Crystal, Symmetry, Case, Method, Remark, Surface energy γ [J/m^2]
ordered Cs0.5K0.5ClO4 (20-25), "R-3m, no. 166", -, r²SCAN, -, 0.21
In3Se4 (0001), "R-3m, no. 166", -, r2SCAN+rVV10, -, 0.14
ordered ScMg0.5Zn1.5 (102), "P4/mmm, no. 123", -, r²SCAN, -, 1.35
Bi12O20Ru (100), "I23, no. 197", -, r²SCAN, may be polar, 0.62
O6RbTe2Y (102), "Pnma, no. 62", -, r²SCAN, -, 0.39
CoFe7 (12-38), "R-3m, no. 166", -, r²SCAN, -, 2.68
Sc4HgS2, Cmcm, (023) surface, r²SCAN, -, 1.13
CoNbV (001), "Amm2, no. 38", -, r²SCAN, -, 2.78
LiNbO3-type FeScO3, R3c, (0001) surface, r2SCAN+U, -, 1.51
Co8Hf3Sc (01-15), "R3m, no. 160", -, r²SCAN, -, 2.47
GaSnSr (10-12), "P6_3/mmc, no. 194", -, r²SCAN, -, 0.78
skutterudite Ge3Ir2Se3 (10-11), -, -, r2SCAN+rVV10, -, 1.22
In5Bi2Te, I4/mcm, (100) surface, r2SCAN+rVV10, -, 0.45
Na6Ge2S7, C2/c, (11-2) surface, r²SCAN, -, 0.28
AsS6Sb3 (001), "Pmc2_1, no. 26", -, r2SCAN+rVV10, -, 0.23
Al2O6Sr3 (001), "I4/mmm, no. 139", -, r2SCAN+rVV10, -, 0.86
FeSi-type ReSi (100), -, -, r²SCAN, -, 2.58
As3In5S3 (100), "Pmm2, no. 25", -, r²SCAN, -, 0.49
orthorhombic GeN2Zn (120), -, -, r²SCAN, -, 1.85
FeNi6Zr2 (26-1), "C2/m, no. 12", -, r²SCAN, -, 2.40
Ag2Se3Si (10-1), "P2_1/c, no. 14", -, r²SCAN, -, 0.25
AlCo3Fe2 (100), "Cmmm, no. 65", -, r²SCAN, -, 2.60
Ca2FeO6Sb (12-1), "P2_1/m, no. 11", -, r²SCAN, -, 1.26
In3N2Sr7 (001), "Cmmm, no. 65", -, r²SCAN, -, 0.62
RuSe5Y6 (11-1), "C2/m, no. 12", -, r²SCAN, -, 0.75
AcIr2In2, I4/mmm, (101) surface, r2SCAN+rVV10, -, 1.40
NiO4Te (10-1), "P2/c, no. 13", -, r²SCAN, -, 1.19
Al7Au3Ho (10-10), "R-3c, no. 167", -, r2SCAN+rVV10, -, 1.65
BaLiSb (10-11), "P6_3/mmc, no. 194", -, r²SCAN, perhaps lowered by a distortion, 0.58
MnO4Ta (111), "P-1, no. 2", -, r²SCAN, -, 0.75
SnTl3Zr12 (122), "Pmmm, no. 47", -, r²SCAN, -, 1.59
C3Cr2Ta2 (201), "C2/m, no. 12", no spin, GGA-PBEsol, -, 2.45